DFT results

According to PET-OMat-S (machine-learned potential), ReRu2Si (space group Fm-3m) (remark: without LO-TO splitting) has a highest zone-center phonon frequency of 201 cm-1.

According to GGA-PBEsol, monoclinic Ni2Pd2GeSi3 (space group Pm) has a density of 7.441 g/cm³, a mean distance to the nearest neighbour of 2.335 Å, a lattice constant a of 5.437 Å, a lattice constant b of 3.411 Å, a lattice constant c of 5.860 Å and a β of the conventional cell of 90.39 °.